Compound; System; Method; Remark; ICOHP_avg of unbroken back bonds to Si and Ti (pre-modification, surface Ti that bonds to 1 added I) [eV]; Bond-averaged ICOHP after surface treatment for the surviving backbonds to Si and Ti of a surface Ti atom with 1 newly attached I [eV]
TiSi2(C54)(001), rearranged from the bare surface, at 5.1 adsorbed I per nm²; lateral cell area of 1.57 nm²; r2SCAN+rVV10; "a rebuilt layer, which a real surface needn't reach; from a provisional projection"; -1.90; -1.50